According to PBEsol, an Al atom occupying a Pd lattice site (AlPd) in PdF2 (palladium(II) fluoride) (No. 205) (1 in 8) has an energy of substitution of -7.64 eV.
According to r²SCAN, K substituting for Sr in Sr2Pd6Ge3 (P31m) (1 in 6) has a near-Fermi-level density of states (DOS, window half-width ≈ 0.4 eV) of 0.470 states/eV per atom.